Computed values

According to DFT-r2SCAN, MnP-structured NiSi(010) with a thin TaN capping layer made by melt-quenching (layer loading 44 atoms per square nanometre, mean of 2 model structures, 114 Å² cell in plane) (remark: a learned potential made the layer) has a mean Ni–N bond distance across the interface between added atoms and substrate of 2.04 Å, a mean Ni–Ta bond distance across the interface between added atoms and substrate of 2.82 Å, a mean Si–N bond distance across the interface between added atoms and substrate of 1.79 Å and a mean Si–Ta bond distance across the interface between added atoms and substrate of 2.75 Å.